| crystal | case | functional | remark | result |
|---|---|---|---|---|
| antipolar orthorhombic Pbca Hf0.5Zr0.5O2 with cation fractions of 6.25% lanthanum and 6.25% tantalum | zero pressure, one Hf14Zr14La2Ta2O64 SQS | r²SCAN+rVV10 | - | effective coordination number around Ta 6.8; mean interatomic distance from Ta to its bonded neighbors 2.053 Å; effective coordination number around O 3.3; mean interatomic distance from O to its bonded neighbors 2.140 Å |
| perovskite-type SrTiO3 co-doped on the Ti sublattice with 1 Zn and 2 Ta per 4 formula units | lowest-energy configuration found, zero stress, space group P1 | r²SCAN+rVV10 | not checked against measurements | effective number of nearest neighbors around Ta 5.9; greatest distance of any Ta atom from its ideal site 0.01 Å; ⟨Ti–X⟩ bond length 1.970 Å; d_min of Ti bonds 1.956 Å; effective number of nearest neighbors around Ti 6; greatest distance of any Ti atom from its ideal site 0.01 Å |
| TiO2 in the rutile structure with 4 Ta in place of Ti and 1 vacant Ti site for every 16 formula units | lowest-energy configuration found, zero stress, space group F222 | r²SCAN+rVV10 | not checked against measurements; the rutile cell can't hold a distortion that may lower it | effective number of nearest neighbors around Ta 5.7; greatest distance of any Ta atom from its ideal site 0.20 Å; greatest distance of any O atom from its ideal site 0.16 Å |
| In-Ta co-doped Pbcn Hf0.5Zr0.5O2 (3.12 cat.% In, 3.12 cat.% Ta) | zero pressure, one Hf15Zr15InTaO64 SQS | r²SCAN+rVV10 | - | effective coordination number around Ta 5.8; mean interatomic distance from Ta to its bonded neighbors 1.987 Å; effective coordination number around O 2.9; mean interatomic distance from O to its bonded neighbors 2.085 Å |
| perovskite NaTaO3 | (001) film at -1% biaxial strain, space group Pnma | r²SCAN+rVV10 | not checked against measurements | effective number of nearest neighbors around Ta 6; greatest distance of any Ta atom from its ideal site 0.00 Å; greatest distance of any O atom from its ideal site 0.47 Å |
| non-polar orthorhombic (Pbcn) Hf0.5Zr0.5O2 with Sc on 12.5% of the cation sites and Ta on 12.5% of the cation sites | stress-free, one quasi-random Hf12Zr12Sc4Ta4O64 cell | r²SCAN+rVV10 | - | effective coordination number around Ta 5.7; mean interatomic distance from Ta to its bonded neighbors 1.983 Å; effective coordination number around O 2.9; mean interatomic distance from O to its bonded neighbors 2.071 Å |
| defective SrTiO3 in the perovskite structure with 1 Sr vacancy and 2 Ti-site Ta per 8 f.u. | lowest-energy configuration found, zero stress, space group P2 | r²SCAN+rVV10 | not checked against measurements | effective number of nearest neighbors around Ta 6; greatest distance of any Ta atom from its ideal site 0.06 Å; ⟨Ti–X⟩ bond length 1.948 Å; d_min of Ti bonds 1.835 Å; effective number of nearest neighbors around Ti 5.8; greatest distance of any Ti atom from its ideal site 0.16 Å |